DFT results

Compound  Case  Method  Remark  Core-level B 1s binding-energy shift (relative to the perfect crystal) [eV]
zinc-blende boron nitride  C–C defect pair (CN–CN), charge 0, atom: B with 2 N at 1.51 Å and 2 C at 1.63 Å, 1.6 Å from the defect  HSE06 ΔSCF on r2SCAN geometries  such values missed their lab check, which had only other elements  -1.04